Calculations on an O atom (in C2H5Cl2HfO2; bonded to H, C and Hf) of the adsorbed product of the step O-HfCl3* + glycol → O-HfCl2(OCH2CH2OH)* + HCl (earlier: HfCl4 binds at O-H and loses Cl as HCl) on (101) face of alpha-cristobalite SiO₂ carrying 4.9 hydroxyls per square nanometre as single silanols (coverage 0.61 per nm²) with HSE06 ΔSCF on r2SCAN+rVV10 geometries (remark: not checked against measurements; the product may have lower forms) yield a core-level O 1s binding-energy shift (relative to O bonded to H and C in gaseous glycol, a mean over 2 such atoms) of 1.38 eV. Calculations on oxygen vacancy with incorporated sulfur near the interface between amorphous HfO₂ and the amorphous In₂O₃ beneath it (2.4 Å into the amorphous In2O3 from interface 1) with HSE (remark: one site in one model; a lower structure may be missing; includes a wider rearrangement of the stack; not checked against measurements) yield a binding energy (positive if bound) relative to a free S atom (charge +2 before and after) of 1.63 eV. Calculations on the gas-phase complex formed between AlH(CH₃)₂ and (CH₃)₂NNH₂ before protolysis releases H₂ and leaves Al(CH₃N(CH₃)NH)(CH₃)₂ (singlet) with ωB97X-D3(BJ) yield a Al-H distance (bond that the reaction breaks) of 1.62 Å, a Al-H Mayer bond order (bond that the reaction breaks) of 0.91, a H-N distance (bond that the reaction breaks) of 1.02 Å, a H-N Mayer bond order (bond that the reaction breaks) of 0.97, a Al-N distance (bond that the reaction forms) of 2.08 Å and a Al-N Mayer bond order (bond that the reaction forms) of 0.46. With LAK on r2SCAN geometries, we obtain for a Ga atom (bonded to 4 O; 2.97 Å from the defect) at an O vacancy (charge +2; the missing O was bonded to 1 Ga and 3 Zn; nearest metals Zn at 2.3 Å, Zn at 2.4 Å, Zn at 2.6 Å, Ga at 3.0 Å and Zn at 3.4 Å) in amorphous oxide with a metal composition of In:Ga:Zn = 2:1:3 (remark: such values missed their lab check; a learned potential made the glass) a quadrupole coupling C_Q of ⁷¹Ga of 15.1 MHz. With ωB97M-V//ωB97X-D3(BJ), we obtain for gaseous NbCl4(NEtMe) (name: tetrachloro(ethylmethylamido)niobium) a N 2p share of the orbital emptied by vertical ionization of 50 %, a Cl 3p share of the orbital emptied by vertical ionization of 25 %, a H 1s share of the orbital emptied by vertical ionization of 9 %, a C 2p share of the orbital emptied by vertical ionization of 8 %, a Nb 4d share of the orbital emptied by vertical ionization of 8 % and a root-mean-square radius of the orbital emptied by vertical ionization of 2.1 Å. With r2SCAN + T-matrix and Boltzmann transport, we obtain for interstitial Al in ZnInGaO4 (space group R3m) (ordered model, charge +3, no free-carrier scattering, 1e20 defects/cm³) (remark: this method missed its lab check on dopants that give free carriers; the defect's scattering is probably a little low; the real, disordered material conducts heat much less well) a mean phonon-defect scattering rate (0.5 THz) of 0.12 ns⁻¹, a mean phonon-defect scattering rate (1 THz) of 2.5 ns⁻¹, a mean phonon-defect scattering rate (1.5 THz) of 75 ns⁻¹, a mean phonon-defect scattering rate (2 THz) of 92 ns⁻¹, a mean phonon-defect scattering rate (3 THz) of 120 ns⁻¹ and a mean phonon-defect scattering rate (4 THz) of 140 ns⁻¹. Calculations on the gas-phase ligand-exchange reaction InCl₃ + In(CH₃)₃ → In(CH₃)Cl₂ + In(CH₃)₂Cl with r2SCAN-D4//ωB97X-D3(BJ) (remark: not checked against measurements) yield a reaction enthalpy at 298 K of -66.4 kJ/mol. Calculations on 2H-MoTe₂:I (P63/mmc, [I] = 2.6×10²⁰ cm⁻³, 1% of Te sites) (bulk layered crystal, periodic array of neutral dopants, at the undoped r2SCAN+rVV10 lattice, no spin-orbit coupling) with TASK on r2SCAN+rVV10 geometries (remark: not checked against measurements) yield an energy of the conduction valley at K relative to the band edge (undoped host) of 0.026 eV, a change on doping in the energy of the conduction valley at K relative to the band edge of 0.013 eV, a depth of the valence valley at K below the valence band edge (undoped host) of 0.038 eV and a change on doping in the depth of the valence valley at K below the valence band edge of -0.004 eV.